rhombohedral ZnIn4N4S [R3m], biaxially strained by +2% in the (0001) plane, cell otherwise fixed by PET-OMAD-S (machine-learned potential) (remark: without LO-TO splitting) => top zone-centre optical mode 556 1/cm
tetragonal Lu4Au3Li [P4/mmm] by PET-OMat-S (machine-learned potential) => lowest optical phonon frequency at Γ (imaginary shown as negative) 33.96 1/cm